- Sn5C2Ge3 [I-4m2]: DFT (PBEsol) ΔHf 0.51 eV atom⁻¹
- NaGaOS [P3m1]: DFT (PBEsol) ΔHf -0.94 eV atom⁻¹
- Zr6Mn7Ga8Sn8 [I4/mmm]: DFT (PBE) ΔHf -0.14 eV atom⁻¹
- Mn3Fe3Ge2 [R-3m]: DFT (PBEsol) (remark: doubtful) ΔHf -0.16 eV atom⁻¹
- Hf4CN2 [Cmme]: PET-OMat-S (machine-learned potential) ΔHf -1.36 eV atom⁻¹
- GaAlN2O8 [C2]: SevenNet-0 (machine-learned potential) ΔHf -0.82 eV atom⁻¹
- ZnPbSeTe [P3m1]: MACE-MPA-0 (machine-learned potential) ΔHf -0.40 eV atom⁻¹
- Mg3Zn5O8 [Pm]: LAK (remark: doubtful: it includes the strain energy of another functional's geometry) ΔHf -2.23 eV atom⁻¹
- Ni3Sn2Bi2 [Cm]: DFT (PBE) ΔHf -0.08 eV atom⁻¹
- NaLi2F3 [P21/m]: PW91 (remark: doubtful: it includes the strain energy of another functional's geometry) ΔHf -2.85 eV atom⁻¹
- Zr3MoN4 [P-6m2]: PET-OMAD-S (machine-learned potential) ΔHf -1.52 eV atom⁻¹
- Au2In [P63/mmc]: r2SCAN meta-GGA ΔHf -0.12 eV atom⁻¹